DFT results

TiV3C4 [Pmm2]
functional: PET-OMat-S (machine-learned potential)
mean atomic volume: 11.9 Å3/atom